crystal & space group & case & theory & result \\
\hline
Ba2CaAl2P4 & P-1 & scandium on the calcium site, 1 in 4 & HSE06 hybrid DFT & theoretical widest gap in the density of states around EF 0.781 eV; theoretical energy separation between the highest filled and lowest empty states 0.000 eV \\
CoCuInBi & Pmc21 & - & PBEsol+SOC & electronic DOS in a window of about ±0.2 eV centered on the Fermi energy 0.742 states/eV per atom \\